First-principles data

When a surface Zr atom (bonded to 6 O, and to O of the adsorbate; 1.4 Å below the adsorbate-free surface's top heavy atom; one of 2 alike) beside reacted hexafluoroacetylacetone (enol) (split into C5HF6O2 (on Zr) and H (on O)) on clean monoclinic ZrO$_2$($\bar{1}$11) surface (coverage 0.75 per nm²) is calculated with PBEsol ΔSCF on r²SCAN+rVV10 geometries (remark: its lab check passed, but had no case like this; other products may be lower; less sure for a transition metal in a compound), the core-level Zr 3d5/2 binding-energy shift (relative to the substrate's own line) is 0.10 eV.